DFT results

Calculations on C4Cr3Nb in No. 12 with PBE yield an atomic volume of 9.4 A^3/atom.
With SevenNet-0 (machine-learned potential), we obtain for BrCl8Cs3P2 in No. 12 an atomic volume of 36.7 A^3/atom.